Computed values

Within DFT-r2SCAN, an O atom (bonded to 1 In, 1 Ga and 1 Zn; 3.68 Å from the defect) at an O vacancy (charge 0; the missing O was bonded to 1 In, 1 Ga and 1 Zn; nearest metals Zn at 1.4 Å, Ga at 1.7 Å, In at 1.9 Å, Zn at 2.8 Å and Zn at 3.4 Å) in a-InGaZnO4 (low density, 5.53 g/cc) (remark: such values missed their lab check; a learned potential made the glass) is found to have a quadrupole coupling C_Q of ¹⁷O of 4.10 MHz and a field-gradient asymmetry η of 0.75.